Calculations on a surface Mo atom (bonded to 10 Mo, and to Si of the adsorbate; level with the adsorbate-free surface's top heavy atom) beside intact adsorbed SiCl2 on bare Mo(110) (coverage 0.89 per nm²) with r2SCAN on r2SCAN+rVV10 geometries (remark: at best metastable, as a reacted form is lower) yield a ground-state QTAIM charge of Mo of 0.00 e and a net Bader charge of the core-ionized molybdenum atom, core-hole charge included of -0.48 e. With DFT-r2SCAN, we obtain for Mo migration by the interstitial mechanism in Ta4N3 (I4/mmm) (vacancy-ordered rock-salt structure) a QTAIM charge of Mo in the ground-state configuration of -0.21 e, a magnetic moment of Mo in the lowest-energy state of 0 μB, a relaxation volume in the lowest-energy state of 19.1 Å³, a shortest Mo-N distance in the lowest-energy state of 2.30 Å and a shortest Mo-Ta distance in the lowest-energy state of 2.36 Å.